[r2SCAN+rVV10] H-capped germanium (100)-(2×1) surface, one H on each atom of the dimers, reaction Ge-H* + Si2H6 → Ge-SiH3* + SiH4, surface cell area 1.28 nm² (remark: other bonds change too): product-state length of the newly formed Si–Ge bond = 2.37 Å